{"formula": "Tl3Ce2BiS6", "sg": "C2/m", "xc": "r2SCAN+rVV10 shifted to the HSE06 gap", "refractive index at long wavelengths": 2.52, "electronic permittivity": 6.36, "refractive index at 589 nm": 2.65, "birefringence at long wavelengths": 0.009, "birefringence at 589 nm": 0.016, "onset of direct absorption at 1 per μm [eV]": 3.04}
{"formula": "Y₆N₃SeS₂", "sg": "C2/m", "xc": "r2SCAN", "states at the Fermi level [per eV per atom]": 0.33}
{"formula": "Tl₂TeF", "sg": "C2/m", "xc": "r2SCAN+rVV10", "electron mass within layers [m_e]": 0.56, "electron density of states mass [m_e]": 1.1, "effective density of conduction states at 300 K [per cm³]": 3e+19, "distance to the next conduction band [eV]": 0.71, "hole mass [m_e]": 0.64, "hole mass within layers [m_e]": 0.61}
{"formula": "CuSbAsO₆", "sg": "C2/c", "xc": "r2SCAN", "distance to the next valence band of its spin [eV]": 0.30}